Computed values

[GGA-PBEsol] CaCd2As2 (P-3m1): C33 = 87.43 GPa, C44 = 28.42 GPa, Voigt-Reuss-Hill Poisson ratio ν_VRH = 0.261, polycrystalline longitudinal sound velocity = 4.105 km s⁻¹, transverse sound velocity vt of the polycrystalline aggregate = 2.334 km s⁻¹, ΘD (elastic) = 269.6 K